Formula	Space group	System	measured	Method	Result
Hf2VFeAl2	#38	-	-	DFT (r2SCAN)	density 8.77 g/cm³; energy above competing phases 54 meV/atom; cohesive energy 5.22 eV/atom; states at Fermi level 0.69 per eV per atom
Sc3SbTe2	#71	(010) surface plane	-	r2SCAN+rVV10	work function 3.5 eV
CsScMo2O8	P-3m1	-	-	DFT (r2SCAN)	volume 20 Å³/atom
Ca2MnSnO6	#14	temperature: 300	-	hybrid DFT (HSE06)	share of the heat-carrying phonons' scattering that is by four-phonon collisions at 300 K by the Boltzmann equation in HSE06 9.4 %; free path beyond which half of the heat is carried at 300 K by the Boltzmann equation in HSE06 33.2 nm
Hf2ZrC2	#166	-	-	DFT (r2SCAN)	volume 15 Å³/atom
K2CuNbS4	#70	-	-	r2SCAN+rVV10	net magnetic moment 0.0 μB/atom
CuIn2PSe2	I-4m2	temperature: 300	-	Boltzmann equation in PET-MAD, on a structure that the potential relaxed and DFT didn't	mean lattice thermal conductivity at 300 K by the Boltzmann equation in a learned potential 9.44 W/(m K); lattice thermal conductivity in its best direction at 300 K by the Boltzmann equation in a learned potential 10.20 W/(m K); lattice thermal conductivity in its worst direction at 300 K by the Boltzmann equation in a learned potential 7.93 W/(m K); ratio of the best direction's lattice thermal conductivity to the worst's at 300 K by the Boltzmann equation in a learned potential 1.29; mean lattice thermal conductivity with one isotope of each element at 300 K by the Boltzmann equation in a learned potential 9.50 W/(m K); mean width of the phonons, as a share of their frequency, at 300 K by the Boltzmann equation in a learned potential 2.79 %
half-Heusler MnCoSb	#216	-	saturation moment per atom = 1.33 μB (C1b)	DFT (r2SCAN)	largest atomic moment 3.68 μB; magnetisation 0.73 T; size of the spin polarisation at Fermi level 68 %; lead of parallel spins over the best other order 9 meV per magnetic atom